Computed values

Task: estimate the PET-MAD-S 1.6 (machine-learned potential) result for ordered InP$_{0.5}$Sb$_{0.5}$ (R3m).
Answer: lowest optical phonon at the zone centre (negative if imaginary) 44.50 cm⁻¹

Q: What does PBEsol give for Hf1 W1 (Pm$\bar{3}$m)?
A: The density of states within about 0.2 eV of the Fermi level is 1.532 states/eV per atom and the mean Fermi velocity is 5.117 10⁵ m/s.

Task: estimate the MS2 result for Rh1 Si1 (001) (P2$_{1}$/c) (5.1 Å film).
Answer: density of states within about 0.2 eV of the Fermi level 0.404 states/eV per atom

Q: What does PBEsol give for a neutral Al vacancy (VAl) in Al1 Ga2 O6 Sc1 (R3) (40-atom cell, from the pure elements)?
A: The defect formation energy is 12.1 eV.

Task: estimate the PBE result for a neutral N vacancy (VN) (site 1 of 3) in ordered Sc$_{0.6}$Al$_{0.4}$N (C2/m) (30-atom cell, from the pure elements) (remark: doubtful: it includes the strain energy of another functional's geometry).
Answer: defect formation energy 3.9 eV

Q: What does PBEsol give for a neutral Cl vacancy in Cd2PCl (R3m) (28-atom cell, from the pure elements)?
A: The defect formation energy is 2.4 eV.

Task: estimate the MACE-MPA-0 (machine-learned potential) result for the (100) surface of orthorhombic ZnGeN2 (Pna21) (10.9 Å film).
Answer: surface energy 1.5 J/m²

Q: What does PBE give for neutral interstitial H ($\mathrm{H_{i}}$) in Se (P3$_{1}$21) (under -1% of biaxial strain in the (0001) plane, 27-atom cell, from the pure elements) (remark: doubtful: it includes the strain energy of another functional's geometry)?
A: The defect formation energy is 0.9 eV.

Q: What does PBEsol give for Bi substituting for Sb in La4Sb3 (I-43d) (1 in 12)?
A: The lattice constant a is 9.584 Å, the mean distance from the doped site to its 8 nearest neighbours is 3.357 Å and the change in volume per atom is 0.427 %.

Task: estimate the PBEsol result for Ni1 Pd1 Si4 (11$\bar{2}$0) (R$\bar{3}$m) (5.9 Å film).
Answer: density of states within about 0.2 eV of the Fermi level 0.467 states/eV per atom

Q: What does LDA give for a neutral In-on-As antisite (next to 1 Ga and 3 In) in CuPt-ordered InGaAs2 (R3m) (28-atom cell)?
A: The calculated gap between filled and empty levels is 0.000 eV.

Task: estimate the PBE result for neutral Ti on the Si site (TiSi) (site 3 of 4) in Nb1 Si4 Ti1 (Amm2) (30-atom cell, from the pure elements).
Answer: defect formation energy 0.5 eV

Q: What does PBE give for the (001) surface of CdO (Fm-3m) (12.0 Å film)?
A: The density of states within about 0.2 eV of the Fermi level is 0.061 states/eV per atom.

Task: estimate the PBE result for Au3 Ti1 (100) (I4/mmm) (4.3 Å film).
Answer: net moment 0.2 μB per atom

Q: What does PBEsol give for ordered Mg$_{0.25}$Zn$_{0.75}$O (Cm)?
A: The volume is 12 Å³ per atom.

Q: What does PBEsol give for AlIn3Ga2As6 (P1)?
A: The volume is 25 Å³ per atom.

Q: What does PBE give for ordered In$_{0.375}$Ga$_{0.375}$Al$_{0.25}$P (C2)?
A: The energy of formation is -0.4 eV per atom.

Q: What does LDA give for a 2D form of rhombohedral Bi$_{2}$Se$_{3}$ (1 layer)?
A: The ionization potential is 6.2 eV.

Task: estimate the LAK result for La1 Na1 O2 (110) (I4$_{1}$/amd) (10.2 Å film) (remark: doubtful: it includes the strain energy of another functional's geometry).
Answer: surface energy 1.3 J/m²

Task: estimate the PBEsol result for ordered In$_{0.75}$Ga$_{0.25}$N (C2/m).
Answer: volume 12 Å³ per atom

Q: What does PBEsol give for neutral interstitial Li ($\mathrm{Li_{i}}$) in Ge5 Si5 Sn4 (P1) (28-atom cell)?
A: The largest shift of a host atom is 0.082 Å.

Task: estimate the AM05 result for a (10-10) film of PtCrSb2 (about 7 Å thick, with Bi for the outermost Sb).
Answer: density of states within about 0.2 eV of the Fermi level 0.531 states/eV per atom, spin polarisation near the Fermi level 24.00 % and largest spin moment on one atom 3.105 μB

Q: What does PET-OMat-S (machine-learned potential) give for O3 Pb1 Se1 (001) (P2$_{1}$/m) (19.2 Å film) (remark: doubtful: the cells may differ in a second way, such as a distortion that only some of them made, so their differences needn't come from the stated change)?
A: The surface energy is 0.1 J/m².

Q: What does PET-OMAD-S (machine-learned potential) give for a neutral Mg interstitial ($\mathrm{Mg_{i}}$) in ordered Mg$_{0.25}$Cd$_{0.75}$S (Amm2) (32-atom cell, from the pure elements)?
A: The defect formation energy is 1.5 eV.